* alpha-quartz SiO<sub>2</sub>, substitutional Zr on the Si site, total magnetic moment 0 μB for q = 0 and 1 μB for q = -1: HSE06 (remark: the same atoms are lower as another defect; from an extrapolated curve; such values missed their lab check) relaxation energy in charge state -1, from the equilibrium geometry of charge state 0 1.59 eV, Huang–Rhys factor on the q = -1 potential energy surface, starting from the q = 0 structure 50
* m-HfO<sub>2</sub>, N in an interstitial position, total magnetic moment 1 μB for q = 0 and 0 μB for q = -1: DD-r²SCAN (remark: such values missed their lab check) relaxation energy in charge state 0, from the equilibrium geometry of charge state -1 1.66 eV, Huang–Rhys factor on the q = 0 potential energy surface, starting from the q = -1 structure 57, effective mode energy in charge state 0, one-dimensional 0/-1 configuration coordinate 26 meV, relaxation energy in charge state -1, from the equilibrium geometry of charge state 0 1.82 eV, Huang–Rhys factor on the q = -1 potential energy surface, starting from the q = 0 structure 45, effective mode energy in charge state -1, one-dimensional 0/-1 configuration coordinate 37 meV
* β-Si3N4 (space group P63/m), Al on Si's site, net spin 1 μB at charge 0 and 0 μB at charge -1: DD-r²SCAN (remark: from an extrapolated curve; such values missed their lab check) relaxation energy in charge state 0, from the equilibrium geometry of charge state -1 0.84 eV, Huang–Rhys factor on the q = 0 potential energy surface, starting from the q = -1 structure 12
* zinc-blende SiGe, W in an interstitial position, ordered alloy, total magnetic moment 1 μB for q = +1 and 0 μB for q = 0: HSE06 (remark: such values missed their lab check) relaxation energy in charge state +1, from the equilibrium geometry of charge state 0 0.09 eV, Huang–Rhys factor on the q = +1 potential energy surface, starting from the q = 0 structure 5.6, effective mode energy in charge state +1, one-dimensional +1/0 configuration coordinate 16 meV, relaxation energy in charge state 0, from the equilibrium geometry of charge state +1 0.09 eV, Huang–Rhys factor on the q = 0 potential energy surface, starting from the q = +1 structure 5.1, effective mode energy in charge state 0, one-dimensional +1/0 configuration coordinate 19 meV
* β-Ga<sub>2</sub>O<sub>3</sub>, vacancy-H pair (V<sub>O</sub>–H<sub>i</sub>), O site with Ga coordination number 4 and average bond distance 2.01 Å, supercell moment 0 μB for charge +3, 1 μB for charge +2, metastable atomic arrangement for charge +2: r2SCAN (remark: one charge is never the lowest (negative U); the pair isn't bound at some charges; from an extrapolated curve; such values missed their lab check) relaxation energy in charge state +2, from the equilibrium geometry of charge state +3 0.72 eV, Huang–Rhys factor on the q = +2 potential energy surface, starting from the q = +3 structure 18
* A-La<sub>2</sub>O<sub>3</sub>, substitutional Mn on the La site, total magnetic moment 4 μB for q = 0 and 5 μB for q = -1: HISS (remark: a lower electronic state was found; such values missed their lab check) relaxation energy in charge state 0, from the equilibrium geometry of charge state -1 2.04 eV, relaxation energy in charge state -1, from the equilibrium geometry of charge state 0 2.73 eV
* bixbyite In<sub>2</sub>O<sub>3</sub> (space group #206), In vacancy, at the In site with 6 O neighbors (average distance 2.19 Å), spin moment 1 μB in the 0 charge state and 0 μB in the -1 charge state: HSE06 (remark: one charge is never the lowest (negative U); a lower electronic state was found; such values missed their lab check) relaxation energy in charge state 0, from the equilibrium geometry of charge state -1 1.41 eV, Huang–Rhys factor on the q = 0 potential energy surface, starting from the q = -1 structure 41, effective mode energy in charge state 0, one-dimensional 0/-1 configuration coordinate 31 meV, relaxation energy in charge state -1, from the equilibrium geometry of charge state 0 1.46 eV, Huang–Rhys factor on the q = -1 potential energy surface, starting from the q = 0 structure 45, effective mode energy in charge state -1, one-dimensional 0/-1 configuration coordinate 30 meV
* monoclinic ZrO<sub>2</sub> (space group #14), substitutional Te on the O site, O site with Zr coordination number 4 and average bond distance 2.21 Å, supercell moment 1 μB for charge +5, 0 μB for charge +4, metastable atomic arrangement for charge +5: r2SCAN (remark: it has rearranged away from the named sites; one charge is never the lowest (negative U); an unsure charge correction; such values missed their lab check) relaxation energy in charge state +5, from the equilibrium geometry of charge state +4 0.76 eV, Huang–Rhys factor on the q = +5 potential energy surface, starting from the q = +4 structure 23, effective mode energy in charge state +5, one-dimensional +5/+4 configuration coordinate 24 meV, relaxation energy in charge state +4, from the equilibrium geometry of charge state +5 0.96 eV, Huang–Rhys factor on the q = +4 potential energy surface, starting from the q = +5 structure 30, effective mode energy in charge state +4, one-dimensional +5/+4 configuration coordinate 26 meV
* gallium nitride GaN, substitutional Fe on the Ga site, total magnetic moment 5 μB for q = 0 and 4 μB for q = -1: r2SCAN (remark: one charge would lose its carrier to a band; this level is far from its measurements; such values missed their lab check) relaxation energy in charge state 0, from the equilibrium geometry of charge state -1 0.46 eV, Huang–Rhys factor on the q = 0 potential energy surface, starting from the q = -1 structure 6.6, effective mode energy in charge state 0, one-dimensional 0/-1 configuration coordinate 63 meV, relaxation energy in charge state -1, from the equilibrium geometry of charge state 0 0.43 eV, Huang–Rhys factor on the q = -1 potential energy surface, starting from the q = 0 structure 6.4, effective mode energy in charge state -1, one-dimensional 0/-1 configuration coordinate 60 meV
* 4H-SiC, substitutional F on the C site, hexagonal C site, spin moment 1 μB in charge state 0 and 0 μB in charge state -1, metastable in charge state 0: HSE06 (remark: such values missed their lab check) relaxation energy in charge state 0, from the equilibrium geometry of charge state -1 0.52 eV, Huang–Rhys factor on the q = 0 potential energy surface, starting from the q = -1 structure 9.4, effective mode energy in charge state 0, one-dimensional 0/-1 configuration coordinate 50 meV, relaxation energy in charge state -1, from the equilibrium geometry of charge state 0 0.39 eV, Huang–Rhys factor on the q = -1 potential energy surface, starting from the q = 0 structure 6.4, effective mode energy in charge state -1, one-dimensional 0/-1 configuration coordinate 53 meV
* aluminum nitride AlN, substitutional Sn on the Al site, total magnetic moment 0 μB for q = +1 and 1 μB for q = 0: HISS (remark: one charge is never the lowest (negative U); such values missed their lab check) relaxation energy in charge state +1, from the equilibrium geometry of charge state 0 1.34 eV, Huang–Rhys factor on the q = +1 potential energy surface, starting from the q = 0 structure 31, effective mode energy in charge state +1, one-dimensional +1/0 configuration coordinate 39 meV, relaxation energy in charge state 0, from the equilibrium geometry of charge state +1 1.04 eV, Huang–Rhys factor on the q = 0 potential energy surface, starting from the q = +1 structure 24, effective mode energy in charge state 0, one-dimensional +1/0 configuration coordinate 39 meV
* indium gallium zinc oxide InGaZnO<sub>4</sub> (space group #10), substitutional Ir on the Ga site, ordered cations, spin moment of 0 μB in the +2 charge state and 1 μB in the +1 charge state: DD-r²SCAN (remark: a lower electronic state was found; such values missed their lab check) relaxation energy in charge state +2, from the equilibrium geometry of charge state +1 1.23 eV, Huang–Rhys factor on the q = +2 potential energy surface, starting from the q = +1 structure 35, effective mode energy in charge state +2, one-dimensional +2/+1 configuration coordinate 31 meV, relaxation energy in charge state +1, from the equilibrium geometry of charge state +2 1.36 eV, Huang–Rhys factor on the q = +1 potential energy surface, starting from the q = +2 structure 37, effective mode energy in charge state +1, one-dimensional +2/+1 configuration coordinate 33 meV
* Si, Ir in an interstitial position, total magnetic moment 1 μB for q = 0 and 0 μB for q = -1: HSE06 (remark: such values missed their lab check) relaxation energy in charge state 0, from the equilibrium geometry of charge state -1 0.19 eV, Huang–Rhys factor on the q = 0 potential energy surface, starting from the q = -1 structure 17, effective mode energy in charge state 0, one-dimensional 0/-1 configuration coordinate 11 meV, relaxation energy in charge state -1, from the equilibrium geometry of charge state 0 0.19 eV, Huang–Rhys factor on the q = -1 potential energy surface, starting from the q = 0 structure 18, effective mode energy in charge state -1, one-dimensional 0/-1 configuration coordinate 11 meV
* corundum (Al<sub>2</sub>O<sub>3</sub>), Ir in an interstitial position, overall spin moment 1 μB when the defect charge is 0, 0 μB when it is -1, metastable arrangement when it is 0: DD-r²SCAN (remark: one charge is never the lowest (negative U); such values missed their lab check) relaxation energy in charge state 0, from the equilibrium geometry of charge state -1 1.96 eV, Huang–Rhys factor on the q = 0 potential energy surface, starting from the q = -1 structure 76, effective mode energy in charge state 0, one-dimensional 0/-1 configuration coordinate 22 meV, relaxation energy in charge state -1, from the equilibrium geometry of charge state 0 1.65 eV, Huang–Rhys factor on the q = -1 potential energy surface, starting from the q = 0 structure 57, effective mode energy in charge state -1, one-dimensional 0/-1 configuration coordinate 24 meV
* Ge, Au substitutional, total magnetic moment 0 μB for q = -1 and 1 μB for q = -2: r2SCAN (remark: the spin is unsure; one charge would lose its carrier to a band; such values missed their lab check) relaxation energy in charge state -1, from the equilibrium geometry of charge state -2 0.05 eV, Huang–Rhys factor on the q = -1 potential energy surface, starting from the q = -2 structure 5.2, effective mode energy in charge state -1, one-dimensional -1/-2 configuration coordinate 11 meV, relaxation energy in charge state -2, from the equilibrium geometry of charge state -1 0.06 eV, Huang–Rhys factor on the q = -2 potential energy surface, starting from the q = -1 structure 6.3, effective mode energy in charge state -2, one-dimensional -1/-2 configuration coordinate 10 meV
* HfSiO<sub>4</sub> (space group #141), substitutional Al on the Si site, total magnetic moment 1 μB for q = 0 and 0 μB for q = -1: HSE06 (remark: the same atoms are lower as another defect; from an extrapolated curve; such values missed their lab check) relaxation energy in charge state 0, from the equilibrium geometry of charge state -1 1.05 eV, Huang–Rhys factor on the q = 0 potential energy surface, starting from the q = -1 structure 30
* Si<sub>2</sub>N<sub>2</sub>O (space group #36), Si vacancy, total magnetic moment 1 μB for q = -3 and 0 μB for q = -4: HISS (remark: an unsure charge correction; such values missed their lab check) relaxation energy in charge state -3, from the equilibrium geometry of charge state -4 1.04 eV, Huang–Rhys factor on the q = -3 potential energy surface, starting from the q = -4 structure 17, effective mode energy in charge state -3, one-dimensional -3/-4 configuration coordinate 52 meV, relaxation energy in charge state -4, from the equilibrium geometry of charge state -3 1.12 eV, Huang–Rhys factor on the q = -4 potential energy surface, starting from the q = -3 structure 18, effective mode energy in charge state -4, one-dimensional -3/-4 configuration coordinate 55 meV